Computed values

Task: estimate the DFT (LDA) result for Re2HfS3Se2Te in Cm, No. 8 (remark: doubtful: it includes the strain energy of another functional's geometry).
Answer: formation energy referenced to the Cm phases of Hf3S3Se2Te and Re3S3Se2Te -130.2 meV per atom

Task: estimate the rev-vdW-DF2 result for ReHf2S3Se2Te in Cm, No. 8 (remark: doubtful: the cell and its end members may not have kept one structure).
Answer: formation energy referenced to the Cm phases of Hf3S3Se2Te and Re3S3Se2Te -70.69 meV per atom